DFT results

1. TiN(111) ending in a complete oxygen layer at the would-be nitrogen sites, with every third O atom bonded to H, reaction C5H13O2Si* + H2 → C5H14O2Si + H* at a full inhibitor layer of trimethoxy(propyl)silane (bound by Si(nPr)(OMe)3 + H* → SiC5H13O2* + CH4O; 1.8 per nm²), A = 1.62 nm², P = 10 Pa: transition-state theory on optB88-vdW//r2SCAN+rVV10 (remark: r2SCAN+rVV10 missed its lab check on layers' densities and losses; a lower path may exist; with estimated vibrations) log10 of the site-normalized net reaction rate in s⁻¹ at 150 °C, with competing channels neglected -31.2, log10 of the site-normalized net reaction rate in s⁻¹ at 250 °C, with competing channels neglected -24.7, log10 of the site-normalized net reaction rate in s⁻¹ at 350 °C, with competing channels neglected -20.3, log10 of the site-normalized net reaction rate in s⁻¹ at 450 °C, with competing channels neglected -17.1
2. amorphous HfO2 film surface with an areal OH density of 6.7/nm², reaction O-H* + HfCl4 → O-HfCl3* + HCl at a full inhibitor layer of 1,2-ethanedithiol (bound by ethanedithiol + OH* → C2H5S2* + H2O; 3.3 per nm²), less one molecule per cell,, A = 1.19 nm², P = 10 Pa: transition-state theory on ωB97M-V//r2SCAN+rVV10 (remark: not checked against measurements; an unconfirmed saddle; one patch of a glass that a learned potential made; with estimated vibrations) log10 of the site-normalized net reaction rate in s⁻¹ at 150 °C, with competing channels neglected -0.3, log10 of the site-normalized net reaction rate in s⁻¹ at 250 °C, with competing channels neglected 2.3, log10 of the site-normalized net reaction rate in s⁻¹ at 350 °C, with competing channels neglected 3.0
3. amorphous SiO2 film surface with an areal OH density of 4.1/nm², reaction O-H* + RuCpEt(CO)2 → O-RuEt(CO)2* + CpH (RuCpEt(CO)2 = dicarbonyl(cyclopentadienyl)(ethyl)ruthenium) at a full inhibitor layer of acetic acid (bound by AcOH + OH* → C2H3O2* + H2O; 3.4 per nm²), A = 1.45 nm², P = 10 Pa: transition-state theory on optB88-vdW//r2SCAN+rVV10 (remark: not checked against measurements; one patch of a glass that a learned potential made; the slab has a lower form; with estimated vibrations) log10 of the site-normalized net reaction rate in s⁻¹ at 150 °C, with competing channels neglected -19.2, log10 of the site-normalized net reaction rate in s⁻¹ at 250 °C, with competing channels neglected -15.9, log10 of the site-normalized net reaction rate in s⁻¹ at 350 °C, with competing channels neglected -13.7
4. clean Ru(10-10), reaction MoO2Cl2 → MoO2Cl* + Cl* at a full inhibitor layer of (dimethylamino)trimethylsilane (bound by SiMe3(NMe2) → SiC5H14N* + ½ H2; 2.2 per nm²), less one molecule per cell,, A = 0.92 nm², P = 10 Pa: transition-state theory on r2SCAN+rVV10 (remark: not checked against measurements; its electronic state is in doubt; r2SCAN+rVV10's magnetism here may be an artefact; the product can fall back, so it assumes a further step that takes 1 s; with estimated vibrations) log10 of the site-normalized net reaction rate in s⁻¹ at 250 °C, with competing channels neglected 4.1, log10 of the site-normalized net reaction rate in s⁻¹ at 400 °C, with competing channels neglected 3.6, log10 of the site-normalized net reaction rate in s⁻¹ at 550 °C, with competing channels neglected 3.0
5. clean W(110), reaction MoOCl4 → MoOCl3* + Cl* at a full inhibitor layer of butanethiol (bound by BuSH → C4H9S* + ½ H2; 6.1 per nm²), A = 1.48 nm², P = 10 Pa: transition-state theory on rev-vdW-DF2//r2SCAN+rVV10 (remark: not checked against measurements; each molecule is taken to wait as the bound ion; from a constrained structure, not a true saddle; the adsorbed precursor is ionized, so this holds only at about one per cell; the inhibitors move aside, over an unknown barrier; the product can fall back, so it assumes a further step that takes 1 s; the top may be a constrained point on the way into the layer; with estimated vibrations) log10 of the site-normalized net reaction rate in s⁻¹ at 250 °C, with competing channels neglected -14.8, log10 of the site-normalized net reaction rate in s⁻¹ at 400 °C, with competing channels neglected -11.5, log10 of the site-normalized net reaction rate in s⁻¹ at 550 °C, with competing channels neglected -11.8
6. amorphous Al2O3 with 7.2 OH per nm², reaction O-H* + Ru(EtCp)(NC4H4) → O-Ru(NC4H4)* + EtCpH (Ru(EtCp)(NC4H4) = (ethylcyclopentadienyl)(pyrrolyl)ruthenium), 1.11 nm² cell, gas at 10 Pa: transition-state theory on r2SCAN+rVV10 (remark: this method missed its lab check on sticking probabilities; a lower path may exist; an upper limit; one patch of a glass that a learned potential made; the slab has a lower form) log10 of the site-normalized net reaction rate in s⁻¹ at 150 °C, with competing channels neglected -20.6, log10 of the site-normalized net reaction rate in s⁻¹ at 250 °C, with competing channels neglected -13.5, log10 of the site-normalized net reaction rate in s⁻¹ at 450 °C, with competing channels neglected -8.4
7. amorphous Si3N4, surface groups: 4.3 NH2/nm² + 4.3 NH/nm², reaction [C8H18O3P]* + Mo(CO)6 → [C8H18O3P]Mo(CO)5* + CO at a full inhibitor layer of octylphosphonic acid (bound by OctPO3H2 + NH2* → PC8H18O3* + NH3; 4.3 per nm²), A = 1.16 nm², P = 10 Pa: transition-state theory on HSE06-D3(BJ)//r2SCAN+rVV10 (remark: not checked against measurements; from a constrained structure, not a true saddle; its edge-sharing tetrahedra may be unusually reactive; one patch of a glass that a learned potential made; the final products' energy is unknown; the slab has a lower form; with estimated vibrations) log10 of the site-normalized net reaction rate in s⁻¹ at 150 °C, with competing channels neglected -52.8, log10 of the site-normalized net reaction rate in s⁻¹ at 250 °C, with competing channels neglected -42.8, log10 of the site-normalized net reaction rate in s⁻¹ at 350 °C, with competing channels neglected -35.9
8. clean Cu(111), reaction [C3H4F3S]* + HfCl4 → Cl* + [C3H4F3S]HfCl3 at a full inhibitor layer of CF3C2H4SH (bound by CF3C2H4SH → C3H4SF3* + ½ H2; 6.1 per nm²), less one molecule per cell,, A = 1.48 nm², P = 10 Pa: transition-state theory on rev-vdW-DF2//r2SCAN+rVV10 (remark: not checked against measurements; from a constrained structure, not a true saddle; the reference layer relaxed to a lower form; the separated products may be too high; with estimated vibrations) log10 of the site-normalized net reaction rate in s⁻¹ at 150 °C, with competing channels neglected -24.3, log10 of the site-normalized net reaction rate in s⁻¹ at 250 °C, with competing channels neglected -19.6, log10 of the site-normalized net reaction rate in s⁻¹ at 350 °C, with competing channels neglected -16.4